With strained cells' levels (r2SCAN, without spin-orbit coupling), we obtain for RaTe3 [P-421m] (temperature: 600, bands: hse06, carriers: holes, doping: 19) a hole deformation potential of 1.7 eV. Calculations on orthorhombic ordered ZnSb0.5As0.5 [Pca2_1, No. 29] (temperature: 600, bands: hse06, carriers: holes, doping: 19) with strained cells' levels (r2SCAN, without spin-orbit coupling) yield a hole deformation potential of 1.9 eV. With strained cells' levels (r2SCAN, without spin-orbit coupling), we obtain for PbSn2GeTe4 [Cm] a hole deformation potential of 4.1 eV. With strained cells' levels (r2SCAN, without spin-orbit coupling), we obtain for monoclinic Ag2ZnGeTe4 [Pc, No. 7] (temperature: 900, bands: hse06, carriers: holes, doping: 19) a hole deformation potential of 2.9 eV. With strained cells' levels (r2SCAN, without spin-orbit coupling), we obtain for orthorhombic ordered Cd0.5Zn0.5Sb [Pca2_1, No. 29] a hole deformation potential of 1.8 eV. Calculations on tetragonal ruthenium tetraphosphide [P4_12_12, No. 92] (temperature: 600, bands: hse06, carriers: holes, doping: 19) with strained cells' levels (r2SCAN, without spin-orbit coupling) yield a hole deformation potential of 1.5 eV. With strained cells' levels (r2SCAN, without spin-orbit coupling), we obtain for Tl2PbS2 [R-3m] (temperature: 900, bands: hse06, carriers: holes, doping: 19) a hole deformation potential of 5.2 eV. Calculations on RaTaNbSe4 [Pbcm] with strained cells' levels (r2SCAN, without spin-orbit coupling) yield a hole deformation potential of 2.2 eV.